HfMoC2 (P-3m1, No. 164), zirconium atom occupying a hafnium lattice site (Zr_Hf), substitution level 1/9
functional: PBE
substitution energy: 0.18 eV

Sn4Ge2Se3Te3 (Pm), Sb substituting for Ge (next to 1 Se and 5 Te), 1 in 4
functional: r2SCAN+rVV10
substitution energy: 0.63 eV

Sn4S5Se3 (Pm), Cl substituting for Se (site 3 of 3), 1 in 6
functional: PBEsol+D3(BJ)
remark: doubtful: it includes the strain energy of another functional's geometry
substitution energy: -0.78 eV

SnGe (R-3m, No. 166), gallium atom occupying a tin lattice site (Ga_Sn), substitution level 1/14
functional: r2SCAN
remark: doubtful: it includes the strain energy of another functional's geometry
substitution energy: -0.28 eV

ε-FeSi (P213), B substituting for Si, 1 in 16
functional: r2SCAN
remark: doubtful: the cells may be in different spin or electronic states, so their differences needn't come from the stated change
substitution energy: 0.86 eV

SrGaAl2Si (P-3m1, No. 164), tin atom occupying a gallium lattice site (Sn_Ga), substitution level 1/8
functional: r2SCAN
substitution energy: -0.12 eV

MoZn7 (Fm-3m, No. 225), lithium atom occupying a zinc lattice site (Li_Zn) (next to 12 Zn), substitution level 1/28
functional: PET-OMat-S (machine-learned potential)
substitution energy: -1.04 eV

PbGeO4 (Cmmm, No. 65), bismuth atom occupying a lead lattice site (Bi_Pb), substitution level 1/4
functional: PET-MAD-S 1.6 (machine-learned potential)
substitution energy: 0.03 eV

LiPdGa2 (Fm-3m, No. 225), gold atom occupying a palladium lattice site (Au_Pd), substitution level 1/8
functional: r2SCAN
remark: doubtful: it includes the strain energy of another functional's geometry
substitution energy: 0.81 eV

InGa2N3 (P63mc, No. 186), iron atom occupying a gallium lattice site (Fe_Ga) (site 1 of 2), substitution level 1/12
functional: PBE
remark: doubtful
substitution energy: 1.76 eV

TaW2MoN4 (P-3m1, No. 164), vanadium atom occupying a tantalum lattice site, substitution level 1/4
functional: r2SCAN
substitution energy: -0.45 eV

Mo2S3Se (P3m1), P substituting for S (site 1 of 3), 1 in 12
functional: LDA
remark: doubtful: it includes the strain energy of another functional's geometry
substitution energy: 1.67 eV